BaAlSiH [P3m1, #156], (11-20) slab, 6.5 Å film
functional: GGA-PBEsol
surface energy γ: 0.96 J m-2

delafossite PdCoO2, neutral Co monovacancy (V(Co)), 28-atom cell
functional: GGA-PBE
average outward relaxation of the first-neighbor shell around the defect: 0.109 Å
largest host-atom relaxation distance: 0.114 Å

tantalum tungsten carbide (TaWC) [P3m1, #156]
functional: r²SCAN
DOS near EF (about ±0.2 eV): 0.318 states/eV per atom
mean carrier speed at the Fermi energy: 6.974 10⁵ m/s

ZrTiSiGe [Pm, #6], Al atom occupying a Si lattice site (Al(Si)) (next to 2 Ge, 4 Ti and 3 Zr), 12.5% Al
functional: r²SCAN
DOS near EF (about ±0.4 eV): 0.393 states/eV per atom

SnCdSSe [R3m, #160], two-dimensional crystal, 2 layers
functional: HSE06@PBE
remark: doubtful
electron affinity: 4.46 eV

strontium nickel germanide (SrNi2Ge2) [I4/mmm, #139]
functional: GGA-PBEsol
DOS near EF (about ±0.2 eV): 0.634 states/eV per atom

skippenite (Bi2Se2Te)
functional: PBE+D3(BJ)
length of lattice vector a: 4.231 Å
unit-cell parameter c: 28.83 Å
crystal density: 7.841 g/cc
mean NN distance: 2.947 Å
mean interlayer distance: 9.610 Å
experimental value: a = 4.218, c = 29.24 Å (tetradymite type), density = 7.94 g/cm³ (tetradymite structure, from X-ray cell)

Al5GaN4P2 [P31m, #157]
functional: LDA
ΔHf: -0.95 eV atom⁻¹

orthorhombic tridymite (silica) [C222_1, #20], (110) slab, 4.4 Å film
functional: GGA-PBE
mean NN distance: 1.648 Å
geometric slab thickness excluding atomic radii: 2.292 Å
smallest interatomic separation: 1.628 Å

Al2AsSb [P1], neutral Sb-on-Al antisite (site 4 of 6), 24-atom cell, from the pure elements
functional: MACE-MPA-0 (machine-learned potential)
defect formation energy: 1.29 eV

ordered Sn0.5Ge0.25Si0.25 [P3m1, #156], neutral Si on the Sn site (Si(Sn)) (next to 3 Ge and 1 Si), 32-atom cell, from the pure elements
functional: TPSS
remark: doubtful: it includes the strain energy of another functional's geometry
defect formation energy: 0.04 eV

titanium iron sulfide (TiFeS2) [P-3m1, #164]
functional: vdW-DF2
remark: doubtful
net magnetization: 0.54 μB/atom